DFT results

We ran HSE on a boron monovacancy neighboring the hydrogen interstitial in c-BN (charge -1, spin 1/2, about Cs symmetry, nucleus: B with 4 N at 1.52 to 1.58 Å, 1.52 Å from the atom with the most spin) (remark: in a test radical the isotropic part was over 25% off the all-electron value) and found that its a_iso(¹¹B) is -19.3 MHz and its ¹¹B anisotropic hyperfine constant b (A∥ = a + 2b) is 2.64 MHz.